{"formula": "VMoN2", "sg": "P63/mmc", "case": "neutral V vacancy, 32-atom cell, from the pure elements", "xc": "PET-OMat-S (machine-learned potential)", "E_form [eV]": 4.00}
{"formula": "Zn3Cd2S5", "sg": "Cm", "case": "neutral vacancy on the Zn sublattice (site 2 of 3), 30-atom cell, chemical potentials of the pure elements", "xc": "MACE-MPA-0 (machine-learned potential)", "E_form [eV]": 3.62}
{"formula": "Al3GaO6", "sg": "Cm", "case": "neutral vacancy on the O sublattice (site 1 of 6), 30-atom cell, chemical potentials of the pure elements", "xc": "PBEsol+D3", "remark": "doubtful: it includes the strain energy of another functional's geometry", "E_form [eV]": 6.76}
{"formula": "PbCdPF", "sg": "P4/nmm", "case": "neutral Pb-on-P antisite, 32-atom cell, from the pure elements", "xc": "r²SCAN+rVV10", "E_form [eV]": 1.32}
{"formula": "Ga2BiSe4", "sg": "P4/nnc", "case": "neutral Cu interstitial, 28-atom cell, from the pure elements", "xc": "DFT (PBEsol)", "E_form [eV]": 1.32}
{"formula": "Mo2WNbS8", "sg": "Pmm2", "case": "neutral vacancy on the S sublattice (next to 2 Mo and 1 Nb), 24-atom cell, chemical potentials of the pure elements", "xc": "PBE+D3(BJ)", "E_form [eV]": 3.10}
{"formula": "tetradymite-type Bi2Se2Te", "case": "neutral Bi antisite on the Se site, 35-atom cell, chemical potentials of the pure elements", "xc": "PET-OMat-S+D3(BJ) (machine-learned potential)", "E_form [eV]": 1.06}
{"formula": "galena (PbS)", "sg": "Fm-3m", "case": "neutral vacancy on the S sublattice, Pb-rich limit, 32-atom supercell", "xc": "DFT (PBEsol)", "E_form [eV]": 0.96}
{"formula": "W2S3Se", "sg": "P3m1", "case": "neutral vacancy on the Se sublattice, 24-atom cell, chemical potentials of the pure elements", "xc": "PET-OMAD-S+D3(BJ) (machine-learned potential)", "E_form [eV]": 3.07}
{"formula": "SnGe3", "sg": "P63mc", "case": "neutral Ge vacancy (next to 1 Ge and 3 Sn), 32-atom cell, Ge-rich", "xc": "rSCAN", "remark": "doubtful: it includes the strain energy of another functional's geometry", "E_form [eV]": 1.69}
{"formula": "NbV2N3", "sg": "P-6m2", "case": "neutral native N interstitial, 24-atom cell, chemical potentials of the pure elements", "xc": "DFT (PBE)", "E_form [eV]": 4.62}
{"formula": "GaScYN3", "sg": "P3m1", "case": "neutral native N interstitial, 24-atom cell, chemical potentials of the pure elements", "xc": "WC", "remark": "doubtful: it includes the strain energy of another functional's geometry", "E_form [eV]": 2.73}
{"formula": "B27 TiSi", "case": "neutral B interstitial defect, Si-rich limit, 32-atom supercell", "xc": "DFT (r2SCAN)", "E_form [eV]": 1.46}
{"formula": "MoWO6", "sg": "P4mm", "case": "neutral vacancy on the W sublattice, 32-atom cell, chemical potentials of the pure elements", "xc": "DFT (PBE)", "remark": "doubtful", "E_form [eV]": 17.92}
{"formula": "LaBa2SbO6", "sg": "R-3", "case": "neutral vacancy on the Sb sublattice, 40-atom cell, chemical potentials of the pure elements", "xc": "r²SCAN+D4", "E_form [eV]": 14.09}
{"formula": "HfSiTe", "sg": "P4/nmm", "case": "neutral vacancy on the Te sublattice, 24-atom cell, chemical potentials of the pure elements", "xc": "r²SCAN+D3(BJ)", "E_form [eV]": 3.44}